DFT results

1. single NO molecule on unsupported monolayer h-BN with a naphthalene-shaped ten-atom nanopore whose 8 edge atoms are singly H-passivated, the defect, once relaxed, is different on its two sides, one of which is termed upper: r²SCAN+rVV10 zero-point energy correction at the permeation transition state relative to the free gas 0.022 eV
2. one He atom on free-standing monolayer 1H-MoS2 with a hole of one ring (three Mo and three S columns): r²SCAN+rVV10 (remark: the empty sheet may be in a higher spin state) zero-point energy correction at the permeation transition state relative to the free gas 0.018 eV
3. one Ar atom on free-standing graphene with a divacancy rebuilt as three pentagons and three heptagons: r²SCAN+rVV10 (remark: bonds of the sheet break open; the path crosses beside the opening) zero-point energy correction at the permeation transition state relative to the free gas 0.069 eV